According to rVV10, BaO$_{6}$S$_{2}$ in R3, no. 146 has a length of lattice vector a of 6.219 Å, a density of 2.795 g/cm³, a nearest-neighbor distance averaged over all atoms of 1.618 Å and a mean S–neighbor distance (3 nearest neighbors) of 1.481 Å.
At the hybrid DFT (HSE06) level, LaPdSn2Si in I4mm shows an atomic volume of 22.8 Å³/atom.
According to DFT-PBEsol, CN$_{2}$Nb$_{2}$Ti in P3m1, no. 156 has a net magnetization of 0.08 Bohr magnetons per atom.
At the DFT (LDA) level, InMo$_{2}$O$_{8}$Sc in P$\bar{3}$m1, no. 164 (on the lattice of InAlMo2O8) shows a theoretical band gap of 2.18 eV.